When Na₂GeTeO₆ (R3̄) (with the lattice vectors of Na₂TiTeO₆) is calculated with CAM-B3LYP+SOC, the lowest optical phonon at the zone centre (negative if imaginary) is 84.41 cm⁻¹.
When PdCu₄Sb (F4̄3m) is calculated with HSE06 hybrid DFT, the lowest optical phonon at the zone centre (negative if imaginary) is 36.15 cm⁻¹.
We ran r2SCAN meta-GGA on ordered Zn₀.₅Cd₀.₅O (P4/mmm) and found that its lowest optical phonon at the zone centre (negative if imaginary) is -101.1 cm⁻¹.
When Co₅Al₄Ge (P4/mmm) is calculated with MACE-MPA-0 (machine-learned potential), the lowest optical phonon at the zone centre (negative if imaginary) is 92.97 cm⁻¹.
When ordered BaSe₀.₂₅Te₀.₇₅ (Cmmm) is calculated with GGA-PBEsol, the lowest optical phonon at the zone centre (negative if imaginary) is 42.64 cm⁻¹, the mean electronic relative permittivity is 6.105, the mean lattice thermal conductivity at 300 K is 4.102 W/(m K), the mean lattice thermal conductivity at 300 K with a single isotope of each element is 4.157 W/(m K) and the long-wavelength refractive index (mean over directions) is 2.471.
We ran GGA-PBEsol on NbRh₂Pd (P4/mmm) and found that its lowest optical phonon at the zone centre (negative if imaginary) is 119.5 cm⁻¹, its resistivity from phonons at 300 K (in the basal plane) is 16.96 μΩ cm, its resistivity from phonons at 300 K (along c) is 18.00 μΩ cm, its electron-phonon coupling constant λ is 0.322 and its electrons' mean free path at 300 K is 7.470 nm.
We ran GGA-PBEsol on ordered Ta₁.₅Nb₀.₅Rh₂In (Amm2) ((010) plane strained biaxially by +0.8%) and found that its lowest optical phonon at the zone centre (negative if imaginary) is 71.52 cm⁻¹.
When SnSi₂Ge₃ (P3m1) is calculated with GFN1-xTB (tight binding), the lowest optical phonon at the zone centre (negative if imaginary) is 40.41 cm⁻¹.
When SrZnInSi₂ (Imm2) is calculated with GGA-PBEsol, the lowest optical phonon at the zone centre (negative if imaginary) is 70.35 cm⁻¹, the electron-phonon coupling constant λ is 0.502 and the electrons' mean free path at 300 K is 9.315 nm.
We ran PET-MAD-S 1.6+D3(BJ) (machine-learned potential) on ordered HfS₁.₅Se₀.₅ (Pm) ((100) plane strained biaxially by -2.25%) and found that its lowest optical phonon at the zone centre (negative if imaginary) is 61.38 cm⁻¹.
We ran GGA-PBEsol on TiSi (P4/mmm) (with the lattice vectors of TiAl) and found that its lowest optical phonon at the zone centre (negative if imaginary) is 160.9 cm⁻¹.
We ran vdW-DF3-opt2 on TeS₂ (R3̄m) ((0001) plane strained biaxially by -2%) and found that its lowest optical phonon at the zone centre (negative if imaginary) is 121.5 cm⁻¹.
When In₂Al₅P₃As₄ (R3m) (uniaxial strain ∥ [0001]: -1.5%) is calculated with GGA-PBEsol, the lowest optical phonon at the zone centre (negative if imaginary) is 35.54 cm⁻¹, the mean electronic relative permittivity is 9.720, the long-wavelength refractive index (mean over directions) is 3.118 and the birefringence (extraordinary less ordinary index) is -0.014.
When MnCuGa (P6₃/mmc) ((112̄0) plane strained biaxially by +2.4%) is calculated with GGA-PBEsol, the lowest optical phonon at the zone centre (negative if imaginary) is 65.23 cm⁻¹.
We ran CHGNet 0.3.0 (machine-learned potential) on Mg₂EuAs₂ (P3̄m1) ((0001) plane strained biaxially by -0.5%) and found that its lowest optical phonon at the zone centre (negative if imaginary) is 71.44 cm⁻¹.
We ran r²SCAN+D3(BJ) on Ti₃S₃Se₂Te (R3) (at 1.5 GPa) and found that its lowest optical phonon at the zone centre (negative if imaginary) is 106.5 cm⁻¹.
When AgBO2 (C2/c) is calculated with r²SCAN+D3(BJ), the lowest optical phonon at the zone centre (negative if imaginary) is 90.00 cm⁻¹.
We ran HISS on NaRhSe2 (R-3m) and found that its lowest optical phonon at the zone centre (negative if imaginary) is 112.0 cm⁻¹.
We ran PET-MAD-S 1.6 (machine-learned potential) on Nb6PtSn (Pm-3) and found that its lowest optical phonon at the zone centre (negative if imaginary) is 83.27 cm⁻¹.
When ordered MgHf₀.₅Ti₀.₅O₃ (R3) (uniaxial strain ∥ [0001]: -0.75%) is calculated with GGA-PBEsol, the lowest optical phonon at the zone centre (negative if imaginary) is 188.5 cm⁻¹, the mean electronic relative permittivity is 4.746, the long-wavelength refractive index (mean over directions) is 2.178 and the birefringence (extraordinary less ordinary index) is -0.058.
When V3Al (P4/mmm) (-2.4% biaxial strain in the (100) plane) is calculated with WC, the lowest optical phonon at the zone centre (negative if imaginary) is 188.2 cm⁻¹.
When FeNi4Ge3 (P4/mmm) is calculated with PET-OMat-S (machine-learned potential), the lowest optical phonon at the zone centre (negative if imaginary) is 36.18 cm⁻¹.
We ran GGA-PBEsol on Ta2BeNb3 (R-3m) and found that its lowest optical phonon at the zone centre (negative if imaginary) is 24.52 cm⁻¹.
We ran MACE-MPA-0 (machine-learned potential) on ordered NaSn₀.₅Ge₀.₅Te₂ (Fmm2) and found that its lowest optical phonon at the zone centre (negative if imaginary) is 22.82 cm⁻¹.